First-principles data

When an O atom (bonded to 1 Al at 1.90 Å and 2 Hf at 2.15 to 2.19 Å; bonded to the added Al; 1.8 Å into the monoclinic HfO2 from the interface) at an O vacancy with 2 Al in place of 2 Hf beside it (charge -2; 1.3 Å into the monoclinic HfO2 from the interface) in a stack of layer of (001)-oriented m-HfO₂ with an amorphous SiO₂ underlayer is calculated with HSE (remark: one small model of the interface; includes a wider rearrangement of the stack), the net charge on O from ground-state IAO population analysis is -0.83 e.